Simulation summary

## CdSiBi2 (I-42d), +2% uniaxial strain along [100]
DFT (r2SCAN) results
cell length c: 12.33 angstrom
ρ_calc: 6.856 g/cc
nearest-neighbor distance averaged over all atoms: 2.755 angstrom
min. Cd–1NN distance: 2.909 angstrom
maximum distance from Cd to its first-shell neighbors: 2.911 angstrom
mean strain normal to the load axis: -0.734 %

## TiNbCoSi2 (I-4m2), at 5 GPa
DFT (PBEsol) results
net magnetic moment μ: 0.33 Bohr magnetons per atom